With LAK on r²SCAN geometries, we obtain for a Zn atom (bonded to 4 O; 3.62 Å from the defect) at interstitial H (charge -1; as a hydroxyl; nearest metals Zn at 2.5 Å, Zn at 2.5 Å, Zn at 2.7 Å, Zn at 3.2 Å and Zn at 3.6 Å) in a-InGaZnO4 at a low density of 5.53 g/cm³ (remark: such values missed their lab check; a learned potential made the glass; it may ionize in a larger cell; metals trap two of the electrons, and in HSE06 such forms are almost never as stable as charge +1; includes a lasting rearrangement of the glass) a ⁶⁷Zn C_Q of -14.5 MHz.